Q: What does SevenNet-l3i5 (machine-learned potential) give for Co2Ga3 (space group No. 164)?
A: The elastic tensor component C44 is 49.13 GPa, the Voigt-Reuss-Hill Poisson ratio ν_VRH is 0.329, the polycrystalline longitudinal elastic wave velocity vl is 5.234 km s⁻¹, the transverse elastic wave velocity in the polycrystal is 2.643 km s⁻¹ and the Debye characteristic temperature from elastic data is 366.7 K.

Task: estimate the PBEsol result for ordered Hf0.5Zr0.5V5 (space group No. 12) ((001) in-plane biaxial strain of +0.8%).
Answer: volume per atom 14.4 Å3/atom

Q: What does PET-OMAD-S (machine-learned potential) give for AgCuAl2S4 (space group No. 121)?
A: The volume per atom is 19.3 Å3/atom.

Q: What does DD-r2SCANH give for LiAlTe2 (space group No. 164)?
A: The calculated VBM–CBM gap is 1.32 eV.

Q: What does r²SCAN give for Mg3Cd3Se2Te4 (space group No. 156) ((0001) in-plane biaxial strain of +0.5%)?
A: The unit-cell parameter a is 4.515 Å, the c-axis length is 21.88 Å, the density is 4.638 g/cm^3, the average nearest-neighbor distance ⟨dNN⟩ is 2.720 Å, the shortest Te–X distance (X in the first shell) is 2.780 Å and the d_max from Te to its first coordination shell is 2.842 Å.

Q: What does r²SCAN give for Cu2TlAlSeS3 (space group No. 1) (remark: doubtful: the gap is so narrow that the bands may be inverted)?
A: The electron band mass is 0.09 mₑ.

Task: estimate the HSE12s result for Na3LiCu4S4 (space group No. 12).
Answer: electron band mass 0.22 mₑ

Task: estimate the r²SCAN result for RbNaSe (space group No. 129).
Answer: lowest optical phonon frequency at Γ (imaginary shown as negative) 60.85 cm^-1, ⟨ε∞⟩ 3.552, polarization-averaged long-wavelength refractive index 1.885 and birefringence (ne − no) -0.003

Task: estimate the PBEsol+DMFT result for D022 VPd3 (space group No. 139).
Answer: largest lasting magnetic moment of any d shell in the paramagnetic regime 1.069 μB, largest equal-time local magnetic moment of any d shell 2.211 μB and ratio of the quasiparticle effective mass to the band mass 1.823

Q: What does MACE-MPA-0 (machine-learned potential) give for BaAuZn2Ga (space group No. 44)?
A: The formation energy from the elements is -0.39 eV per atom.

Q: What does r²SCAN give for Ca2CdNi2 (space group No. 71) (remark: without LO-TO splitting)?
A: The maximum zone-center phonon frequency (no LO-TO splitting) is 210 cm^-1.

Task: estimate the PET-OMat-S (machine-learned potential) result for La2NiGaC (space group No. 123).
Answer: volume per atom 21.4 Å3/atom